DFT results

tetragonal HfPd$_4$Zn$_5$ (P4/mmm) was studied in DFT (r2SCAN), where its length of lattice vector a equals 3.096 Å, its c-axis length equals 15.30 Å, its density equals 10.54 g cm⁻³, its mean nearest-neighbour (NN) spacing equals 2.646 Å and its minimum atomic pair distance r$_{min}$ equals 2.611 Å. Within HSE06+D3(BJ), monoclinic MoReS$_2$Te$_2$ (Cm) is found to have a ΔH$_f$ of -0.5 eV/atom.